Computed values

When a neutral Va<sub>Ga</sub> center (site 3 of 3) in monoclinic ordered In<sub>0.375</sub>Ga<sub>0.625</sub>N (Cm) (32-atom cell) is calculated with WC, the total magnetic moment per cell is 2.944 μ_B and the maximum site-projected spin moment is 0.632 μ_B.
When a Nb<sub>Sn</sub> center in LN-type ZnSnO<sub>3</sub> (25% Nb) is calculated with OFR2 (remark: doubtful: the moment doesn't fit the electron count, so bands are partly filled on this k-mesh), the total magnetic moment per cell is 0.870 μ_B and the maximum site-projected spin moment is 0.519 μ_B.
When a Cu<sub>Mg</sub> center in normal spinel MgAl<sub>2</sub>O<sub>4</sub> (25% Cu) is calculated with DFT (PBEsol), the total magnetic moment per cell is 1 μ_B and the maximum site-projected spin moment is 0.610 μ_B.
We ran DD-RSH-CAM on an In<sub>Mg</sub> center in rhombohedral MgPtO<sub>3</sub> (magnesium platinum oxide) (R3c) (1 in 8) (remark: doubtful) and found that its total magnetic moment per cell is 0.499 μ_B and its maximum site-projected spin moment is 0.147 μ_B.
When a Pb<sub>W</sub> center (site 2 of 2) in monoclinic WO<sub>3</sub> (P2<sub>1</sub>/c) (1 in 8) is calculated with BEEF-vdW (remark: doubtful), the total magnetic moment per cell is 1.905 μ_B.
When a neutral Va<sub>La</sub> center in monoclinic KLaSiSe<sub>4</sub> (P2<sub>1</sub>) (28-atom cell) is calculated with optB88-vdW (remark: doubtful), the total magnetic moment per cell is 0.224 μ_B and the maximum site-projected spin moment is 0.033 μ_B.
When a neutral Va<sub>Fr</sub> center (4-fold site) in monoclinic Fr<sub>4</sub>IrO<sub>4</sub> (francium iridium oxide) (C2/m) (36-atom cell) is calculated with DFT (PBEsol) (remark: not the ground state; doubtful: the cell isn't fully relaxed), the total magnetic moment per cell is 5.173 μ_B and the maximum site-projected spin moment is 1.178 μ_B.
We ran TASK on a Li<sub>Ni</sub> center in wolframite-type NiMoO<sub>4</sub> (25% Li) (remark: not the ground state) and found that its total magnetic moment per cell is 7.012 μ_B and its maximum site-projected spin moment is 1.781 μ_B.
When a neutral Ir vacancy (8-fold site) in Hf4FeIr3 (I4/mmm) (32-atom cell) is calculated with DFT (PBEsol) (remark: doubtful), the total magnetic moment per cell is 3.63 μ_B.
We ran N12 on a neutral Cu<sub>i</sub> center in rhombohedral CrAlF<sub>6</sub> (chromium aluminum fluoride) (R-3) (32-atom cell) and found that its total magnetic moment per cell is 13 μ_B and its maximum site-projected spin moment is 3.014 μ_B.
We ran r2SCAN meta-GGA on a neutral Va<sub>O</sub> center (next to 2 Mn and 1 Pd) in monoclinic MnPdO<sub>4</sub> (manganese palladium oxide) (P2<sub>1</sub>/c) (36-atom cell) and found that its total magnetic moment per cell is 0.000 μ_B and its maximum site-projected spin moment is 2.973 μ_B.
When Te substituting for Ir in Sr4IrO6 (R-3c) (1 in 4) is calculated with DFT (PBEsol), the total magnetic moment per cell is 1 μ_B and the maximum site-projected spin moment is 0.254 μ_B.
When a Sn<sub>Cu</sub> center in orthorhombic CuC<sub>2</sub>N<sub>3</sub> (Cmcm) (1 in 6) is calculated with r2SCAN+D3(BJ) (remark: doubtful), the total magnetic moment per cell is 0.125 μ_B and the maximum site-projected spin moment is 0.018 μ_B.
We ran DD-r2SCANH on a Cr<sub>Zn</sub> center in hexagonal ZnSe (1 in 18) and found that its total magnetic moment per cell is 4 μ_B and its maximum site-projected spin moment is 3.728 μ_B.
When Se substituting for Cl in N5S5Cl (C2/c) (1 in 4) is calculated with r2SCAN+D3(BJ), the total magnetic moment per cell is 1 μ_B and the maximum site-projected spin moment is 0.597 μ_B.
We ran PBEsol+U on a Ta<sub>Se</sub> center in monoclinic CuSeO<sub>4</sub> (C2/c) (1 in 6) (remark: doubtful: the moment doesn't fit the electron count, so bands are partly filled on this k-mesh) and found that its total magnetic moment per cell is 3.473 μ_B and its maximum site-projected spin moment is 0.622 μ_B.
When a neutral H interstitial in CsRbIn2O2 (Cm) (36-atom cell) is calculated with r2SCAN+rVV10, the total magnetic moment per cell is 1 μ_B and the maximum site-projected spin moment is 0.103 μ_B.
We ran r2SCAN meta-GGA on an In<sub>Ir</sub> center in tetragonal Ir-Co-Al compound IrCo<sub>2</sub>Al<sub>3</sub> (P4/mmm) (1 in 4) (remark: doubtful) and found that its total magnetic moment per cell is 4.808 μ_B.
We ran DFT (PBEsol) on a neutral Va<sub>K</sub> center (next to 6 Bi and 8 K) in rhombohedral K-Au-Bi compound K<sub>5</sub>AuBi<sub>2</sub> (R-3m) (32-atom cell) (remark: doubtful: the moment doesn't fit the electron count, so bands are partly filled on this k-mesh) and found that its total magnetic moment per cell is 0.785 μ_B and its maximum site-projected spin moment is 0.046 μ_B.
We ran PBEsol+SOC on a Mn<sub>Si</sub> center in CdI2-type SiS<sub>2</sub> (1 in 9) and found that its total magnetic moment per cell is 3 μ_B, its maximum site-projected spin moment is 2.830 μ_B and its maximum absolute local orbital moment is 0.006 μ_B.
When a neutral Rb<sub>i</sub> center in trigonal Rb<sub>2</sub>LiTiCl<sub>6</sub> (rubidium lithium titanium chloride) (P-3m1) (30-atom cell) is calculated with r2SCAN+D3(BJ), the total magnetic moment per cell is 4 μ_B and the maximum site-projected spin moment is 1.109 μ_B.
We ran PBEsol+D3(BJ) on a Ge<sub>Al</sub> center in tetragonal CuAlCl<sub>4</sub> (copper aluminum chloride) (I-4) (1 in 5) and found that its total magnetic moment per cell is 1 μ_B and its maximum site-projected spin moment is 0.149 μ_B.
When a neutral Si<sub>Cu</sub> center in wurtzite-stannite Cu<sub>2</sub>MnSiS<sub>4</sub> (32-atom cell) is calculated with r2SCAN+rVV10, the total magnetic moment per cell is 19 μ_B and the maximum site-projected spin moment is 4.316 μ_B.
We ran HSE06 hybrid DFT on a Co<sub>Al</sub> center in orthorhombic Gd<sub>3</sub>AlO (gadolinium aluminum oxide) (C222) (1 in 6) and found that its total magnetic moment per cell is 1.754 μ_B and its maximum site-projected spin moment is 7.096 μ_B.